DFT results

PBEsol ΔSCF on r2SCAN+rVV10 geometries gives a Zn atom (in C2H5Zn; bonded to C, and to C of the surface) of the adsorbed product of the step C-H* + ZnEt2 → C-ZnEt* + C2H6 on diamond(111), with one H on each top C atom (surface concentration Γ = 1.14 nm⁻²) (remark: its lab check passed, but had no case like this; its calibration, in a metal, may not carry over; the product may have lower forms) a Zn 2p3/2 core ionization energy (relative to the vacuum level of the surface with no adsorbate, calibrated using one experimental peak) of 1026.26 eV.
r2SCAN ΔSCF on r2SCAN+rVV10 geometries gives a surface Zn atom (bonded to 4 O; 1.3 Å below the adsorbate-free surface's top heavy atom; one of 4 alike) beside reacted GaEt3 (split into C4H10Ga (on O) and C2H5 (on Zn)) on hydroxylated wurtzite ZnO(0001), with 5.6 bridging OH per nm² (coverage 0.92 per nm²) (remark: its lab check passed, but had no case like this; the slab has an unscreened polarization field; the slab's own field lowers the top's lines by roughly 0.2 eV against the substrate's; its calibration, in a metal, may not carry over; other products may be lower) a Zn 2p3/2 core ionization energy (relative to the vacuum level of the surface with no adsorbate, calibrated using one experimental peak) of 1024.51 eV.
HSE06 ΔSCF on r2SCAN+rVV10 geometries gives a surface Zn atom (bonded to 4 O; 2.6 Å below the adsorbate-free surface's top heavy atom) beside the adsorbed product of the step O-BCl2* + H2O → O-BCl(OH)* + HCl (earlier: BCl3 binds at O-H and loses Cl as HCl) on amorphous InGaZnO4 bearing 6.9 OH groups per square nanometer (surface concentration Γ = 0.86 nm⁻²) (remark: its lab check passed, but had no case like this; one small patch, and a learned potential made the glass; the surface is metastable, as it has a lower form; its calibration, in a metal, may not carry over; the product may have lower forms) a Zn 2p3/2 core ionization energy (relative to the vacuum level of the surface with no adsorbate, calibrated using one experimental peak) of 1026.19 eV.
HSE06 ΔSCF on r2SCAN+rVV10 geometries predicts that a Zn atom (in HOZn; bonded to O, and to 2 O of the surface) of the adsorbed product of the step O-ZnEt* + H2O → O-Zn(OH)* + C2H6 (earlier: ZnEt2 binds at O-H and loses Et as C2H6) on hydroxylated cubic bixbyite In2O3(111) (3.4 bridging OH/nm²) (surface concentration Γ = 0.56 nm⁻²) (remark: its lab check passed, but had no case like this; its calibration, in a metal, may not carry over; the product may have lower forms) has a Zn 2p3/2 core ionization energy (relative to the vacuum level of the surface with no adsorbate, calibrated using one experimental peak) of 1026.84 eV.